rutile stannic oxide in P4$_2$/mnm, nitrogen–gallium complex ($\mathrm{N_{O}}$–$\mathrm{Ga_{Sn}}$), charge -1, spin 1/2, about C2v symmetry, nucleus: Sn with 6 O at 2.04 to 2.07 Å, 4.76 Å from the atom with the most spin by PBEsol on HSE06 geometries (remark: the isotropic part lacks core polarization) → isotropic ¹¹⁹Sn hyperfine coupling constant A$_{iso}$ 45.4 MHz, axial component b of the tin-119 hyperfine tensor (A∥ = A$_{iso}$ + 2b) 0.72 MHz